DFT results

Formula & Symmetry & Method & Result \\
\hline
MgNiIrSn & #119 & DFT-r2SCAN & colour CIELAB (L*) 77; colour CIELAB (a*) 2; colour CIELAB (b*) 4; colour CIELAB (C*) 5 \\
Ca6MgAg5 & #10 & DFT-r2SCAN & elastic constant (C44) 12.4 GPa; elastic constant (C55) 10.5 GPa; elastic constant (C66) 13.7 GPa; elastic constant (C15) -0.3 GPa; elastic constant (C25) 0.7 GPa; elastic constant (C35) -0.1 GPa \\